Calculated properties

SnSeTe, sheet by GGA-PBEsol → mean distance to the nearest neighbour 2.854 Å, height between the outermost atoms 4.033 Å, lattice constant a 3.663 Å, mean distance from the Sn site to its 6 nearest neighbours 2.933 Å
Ca3Pb in Pm-3m, cubic, uniaxial strain ε = -1.6% along [001] by r²SCAN → energy relative to the unstrained cell 1.546 meV/atom, uniaxial stress, positive in tension -0.972 GPa